Computed values

We ran rev-vdW-DF2 on the reaction CH2C* → CHC* + H* on Al/Ir-terminated IrAl(110) and found that its C-H distance in the transition state (breaking bond) is 1.39 Å, its magnitude of the transition state's imaginary frequency (rigid slab) is 734 cm-1, its net Bader charge on the adsorbate in the transition state is -0.66 e and its zero-point correction to the forward barrier is -0.16 eV.
When CH2CHCO* + O* -> CHCHCO* + OH* on Rh (111) is calculated with rev-vdW-DF2, the C-H distance in the transition state (breaking bond) is 1.38 Å, the H-O distance in the transition state (forming bond) is 1.30 Å, the magnitude of the transition state's imaginary frequency (rigid slab) is 1635 cm-1, the net Bader charge on the adsorbate in the transition state is -1.07 e and the zero-point correction to the forward barrier is -0.17 eV.
When the reaction Mo(C6H6)(CO)3* → Mo(cyclo[CCHCHCHCHCH])(CO)3* + H* on Mo(110) is calculated with rev-vdW-DF2 (remark: it probably has a faster way to split), the C-H distance in the transition state (breaking bond) is 1.61 Å, the magnitude of the transition state's imaginary frequency (rigid slab) is 1098 cm-1, the net Bader charge on the adsorbate in the transition state is -2.55 e and the zero-point correction to the forward barrier is -0.28 eV.
When the bond scission of adsorbed CH3CH2CH2CH that gives CH3CH2CH2C* and H* on ruthenium (10-11) is calculated with rev-vdW-DF2, the C-H distance in the transition state (breaking bond) is 1.44 Å, the magnitude of the transition state's imaginary frequency (rigid slab) is 515 cm-1, the net Bader charge on the adsorbate in the transition state is -0.49 e and the zero-point correction to the forward barrier is -0.12 eV.
We ran rev-vdW-DF2 on Ir(CH2CHCH2)2* + O* -> Ir(CH2CHCH2)(CH2CHCH)* + OH* on Ir (211) and found that its C-H distance in the transition state (breaking bond) is 1.29 Å, its H-O distance in the transition state (forming bond) is 1.30 Å, its magnitude of the transition state's imaginary frequency (rigid slab) is 1283 cm-1, its net Bader charge on the adsorbate in the transition state is -0.70 e and its zero-point correction to the forward barrier is -0.11 eV.
We ran rev-vdW-DF2 on CH3NCH2(ads) → CH3NCH(ads) + H(ads) on Si-terminated NbSi2(10-12) and found that its C-H distance in the transition state (breaking bond) is 1.68 Å, its magnitude of the transition state's imaginary frequency (rigid slab) is 944 cm-1, its net Bader charge on the adsorbate in the transition state is -1.69 e and its zero-point correction to the forward barrier is -0.17 eV.
We ran rev-vdW-DF2 on the elementary step CH2CCHCCH2* → CH2CCHCCH* + H* at the Al/Rh-terminated (110) surface of RhAl (remark: the barrier may be far too high, as the path may not begin at the reactant's lowest pose) and found that its C-H distance in the transition state (breaking bond) is 1.59 Å, its magnitude of the transition state's imaginary frequency (rigid slab) is 787 cm-1, its net Bader charge on the adsorbate in the transition state is -1.47 e and its zero-point correction to the forward barrier is -0.15 eV.
When CHCHCHCCHO* + O* -> CHCHCHCCO* + OH* on Cu (111) is calculated with rev-vdW-DF2, the C-H distance in the transition state (breaking bond) is 1.36 Å, the H-O distance in the transition state (forming bond) is 1.27 Å, the magnitude of the transition state's imaginary frequency (rigid slab) is 1554 cm-1, the net Bader charge on the adsorbate in the transition state is -1.75 e and the zero-point correction to the forward barrier is -0.19 eV.
We ran rev-vdW-DF2 on CH3CCH* + O* -> CH2CCH* + OH* on W (110) and found that its C-H distance in the transition state (breaking bond) is 1.50 Å, its H-O distance in the transition state (forming bond) is 1.18 Å, its magnitude of the transition state's imaginary frequency (rigid slab) is 1229 cm-1, its net Bader charge on the adsorbate in the transition state is -2.11 e and its zero-point correction to the forward barrier is -0.15 eV.
When the reaction CH* → C* + H* on Al/Sc-terminated Al3Sc(111) precovered with 13.8 Al per nm² (1.16 nm² cell) is calculated with rev-vdW-DF2, the C-H distance in the transition state (breaking bond) is 1.70 Å, the magnitude of the transition state's imaginary frequency (rigid slab) is 1137 cm-1, the net Bader charge on the adsorbate in the transition state is -2.83 e and the zero-point correction to the forward barrier is -0.17 eV.
We ran rev-vdW-DF2 on the bond scission of adsorbed CH2C(O)CHCO that gives CHC(O)CHCO* and H* on cobalt (0001) and found that its C-H distance in the transition state (breaking bond) is 1.77 Å, its magnitude of the transition state's imaginary frequency (rigid slab) is 784 cm-1, its net Bader charge on the adsorbate in the transition state is -1.54 e and its zero-point correction to the forward barrier is -0.18 eV.
We ran rev-vdW-DF2 on cyclo[CCCHCHCH]* → cyclo[CCCCHCH]* + H* on the Al-terminated (100) surface of RuAl and found that its C-H distance in the transition state (breaking bond) is 1.59 Å, its magnitude of the transition state's imaginary frequency (rigid slab) is 1322 cm-1, its net Bader charge on the adsorbate in the transition state is -2.76 e and its zero-point correction to the forward barrier is -0.19 eV.
When the surface reaction CH3O* → HCHO* + H* on the Si-terminated PtSi(011) surface (axes b < a < c) is calculated with rev-vdW-DF2, the C-H distance in the transition state (breaking bond) is 2.00 Å, the magnitude of the transition state's imaginary frequency (rigid slab) is 433 cm-1, the net Bader charge on the adsorbate in the transition state is -0.98 e and the zero-point correction to the forward barrier is -0.17 eV.
We ran rev-vdW-DF2 on the reaction Cu(acac)2* → Cu(CH3C(O)CHC(CH2)O)(acac)* + H* on Al-terminated θ-CuAl2(001) precovered with 21.9 Cu per nm² (1.83 nm² cell, acac: acetylacetonate) (remark: counts from the reactant's rearranged layer; the top may be too high, as its layer is in a higher form than the reactant's; the layer is metastable) and found that its C-H distance in the transition state (breaking bond) is 1.63 Å, its magnitude of the transition state's imaginary frequency (rigid slab) is 1100 cm-1, its net Bader charge on the adsorbate in the transition state is -1.31 e and its zero-point correction to the forward barrier is -0.17 eV.
We ran rev-vdW-DF2 on the reaction Ni(iPr-amd)2* → Ni(CH3CH(CH3)NC(CH2)NCH(CH3)CH3)(iPr-amd)* + H* on Ni/Si-terminated NiSi(111) precovered with 2.6 Si per nm² (1.54 nm² cell, iPr-amd: N,N'-diisopropylacetamidinate) and found that its C-H distance in the transition state (breaking bond) is 1.73 Å, its magnitude of the transition state's imaginary frequency (rigid slab) is 415 cm-1, its net Bader charge on the adsorbate in the transition state is -1.04 e and its zero-point correction to the forward barrier is -0.17 eV.
We ran rev-vdW-DF2 on the elementary step CHCHCHCHCHCH* → CHCHCHCHCHC* + H* on the Al-terminated (110) surface of γ-TiAl and found that its C-H distance in the transition state (breaking bond) is 1.65 Å, its magnitude of the transition state's imaginary frequency (rigid slab) is 1011 cm-1, its net Bader charge on the adsorbate in the transition state is -4.39 e and its zero-point correction to the forward barrier is -0.12 eV.
We ran rev-vdW-DF2 on the reaction CH3CH2CH2* → CH3CHCH2* + H* on Ni-terminated δ-Ni2Si(100) (axes b < a < c) and found that its C-H distance in the transition state (breaking bond) is 1.44 Å, its magnitude of the transition state's imaginary frequency (rigid slab) is 634 cm-1, its net Bader charge on the adsorbate in the transition state is -0.10 e and its zero-point correction to the forward barrier is -0.13 eV.
We ran rev-vdW-DF2 on the elementary step Ti(CH3)2* → Ti(CH2)(CH3)* + H* at the N/Ti-terminated (100) surface of TiN (remark: the barrier may be too low, as DFT didn't follow the whole path) and found that its C-H distance in the transition state (breaking bond) is 1.61 Å, its magnitude of the transition state's imaginary frequency (rigid slab) is 994 cm-1, its net Bader charge on the adsorbate in the transition state is -0.23 e and its zero-point correction to the forward barrier is -0.13 eV.
When the elementary step Ni(CH2CHCH2)* → Ni(CH2CHCH)* + H* at the Al/Ni-terminated (110) surface of NiAl is calculated with rev-vdW-DF2, the C-H distance in the transition state (breaking bond) is 1.62 Å, the magnitude of the transition state's imaginary frequency (rigid slab) is 939 cm-1, the net Bader charge on the adsorbate in the transition state is -1.03 e and the zero-point correction to the forward barrier is -0.18 eV.
When the reaction cyclo[CCHCHCHCHCH]* → cyclo[CCCHCHCHCH]* + H* on Al-terminated Al3Ti(110) is calculated with rev-vdW-DF2, the C-H distance in the transition state (breaking bond) is 1.63 Å, the magnitude of the transition state's imaginary frequency (rigid slab) is 777 cm-1, the net Bader charge on the adsorbate in the transition state is -1.96 e and the zero-point correction to the forward barrier is -0.21 eV.
We ran rev-vdW-DF2 on CH3CHCH2* → CH3CHCH* + H* on the Si-terminated tetragonal WSi2(112) surface and found that its C-H distance in the transition state (breaking bond) is 1.68 Å, its magnitude of the transition state's imaginary frequency (rigid slab) is 756 cm-1, its net Bader charge on the adsorbate in the transition state is -1.63 e and its zero-point correction to the forward barrier is -0.17 eV.
When cyclo[C(CH2CH3)CH2CH2CH2CH2]_ads → cyclo[C(CH2CH3)CH2CH2CH2CH]_ads + H_ads at the nickel (111) surface is calculated with rev-vdW-DF2, the C-H distance in the transition state (breaking bond) is 1.47 Å, the magnitude of the transition state's imaginary frequency (rigid slab) is 877 cm-1, the net Bader charge on the adsorbate in the transition state is -0.19 e and the zero-point correction to the forward barrier is -0.15 eV.
When the dissociation of adsorbed CHOH into adsorbed COH and adsorbed H on the Si-terminated (021) surface of C49-TiSi2 (indexed with a < c < b) is calculated with rev-vdW-DF2, the C-H distance in the transition state (breaking bond) is 1.59 Å, the magnitude of the transition state's imaginary frequency (rigid slab) is 1011 cm-1, the net Bader charge on the adsorbate in the transition state is -1.38 e and the zero-point correction to the forward barrier is -0.17 eV.
We ran rev-vdW-DF2 on the dissociation of adsorbed CH3C(CH2)C(CH2)CH2 into adsorbed CH2C(CH2)C(CH2)CH2 and adsorbed H on the Ru/Si-terminated (110) surface of CsCl-type RuSi and found that its C-H distance in the transition state (breaking bond) is 1.65 Å, its magnitude of the transition state's imaginary frequency (rigid slab) is 488 cm-1, its net Bader charge on the adsorbate in the transition state is -0.84 e and its zero-point correction to the forward barrier is -0.19 eV.